First-principles data

RPBE ΔSCF on r²SCAN+rVV10 geometries gives an I atom (in I3Ti; bonded to Ti, and to 3 Mo of the surface; one of 3 alike) of reacted TiI4 (split into I3Ti (on Mo) and I (on Mo)) on bare Mo(110) (coverage 0.89 per nm²) (remark: not checked against measurements; other products may be lower) a core-level I 3d5/2 binding-energy shift (relative to I bonded to Ti in gaseous titanium tetraiodide, after adding the adsorbate-free surface's work function) of -1.12 eV.
HSE06 ΔSCF on r²SCAN+rVV10 geometries predicts that an I atom (in H2ISi; bonded to Si; accepting an H bond from O) of reacted SiH2I2 (split into H2ISi (on Ge) and I (on Si)) on Si0.5Ge0.5(100) with Si–OH and Ge–H on every dimer, alternating sides along the dimer row (adsorbed at an areal density of 0.82/nm²) (remark: not checked against measurements; one random arrangement of the alloy; other products may be lower) has an I 3d5/2 binding energy shift relative to I bonded to Si in gas-phase SiH2I2 of -1.91 eV.
PBEsol ΔSCF on r²SCAN+rVV10 geometries predicts that an I atom (bonded to Ti, and to 3 Ir of the surface) of intact adsorbed TiI4 on clean Ir(111) surface (adsorbed at an areal density of 0.98/nm²) (remark: not checked against measurements; partly dissociated, with a bond stretched by over 18%; at best metastable, as a reacted form is lower) has a core-level I 3d5/2 binding-energy shift (relative to I bonded to Ti in gaseous titanium tetraiodide, after adding the adsorbate-free surface's work function) of -0.64 eV.
HSE06 ΔSCF on r²SCAN+rVV10 geometries gives an I atom (bonded to Ti, and to Si of the surface; one of 3 alike) of intact adsorbed TiI4 on bare Si(100) in the p(2×2) buckled-dimer reconstruction (adsorbed at an areal density of 0.85/nm²) (remark: not checked against measurements; at best metastable, as a reacted form is lower; less sure, as electrons probably drifted into a level that the hole pulls down) a core-level I 3d5/2 binding-energy shift (relative to I bonded to Ti in gaseous titanium tetraiodide) of -1.05 eV.
r²SCAN ΔSCF on r²SCAN+rVV10 geometries predicts that an I atom (in I3Ti; bonded to Ti, and to Co and Si of the surface) of reacted TiI4 (split into I3Ti (on Co and Si) and I (on Co and Si)) on pristine CoSi2(111) terminated by a complete Si–Co–Si triple layer (adsorbed at an areal density of 0.91/nm²) (remark: not checked against measurements; other products may be lower) has a core-level I 3d5/2 binding-energy shift (relative to I bonded to Ti in gaseous titanium tetraiodide, after adding the adsorbate-free surface's work function) of -1.28 eV, an initial-state part of the I 3d5/2 shift (relative to I bonded to Ti in gaseous titanium tetraiodide, after adding the adsorbate-free surface's work function) of 1.02 eV and a final-state (screening) part of the I 3d5/2 shift (relative to I bonded to Ti in gaseous titanium tetraiodide, after adding the adsorbate-free surface's work function) of -2.30 eV.
all-electron r²SCAN ΔSCF on r²SCAN+rVV10 geometries gives an I atom (bonded to Al; one of 3 alike) of gaseous aluminium triiodide (AlI3) (free molecule) (remark: its lab check passed, but lacked some of these elements) an I 3d5/2 binding energy shift relative to I bonded to H in gas-phase HI of -0.92 eV.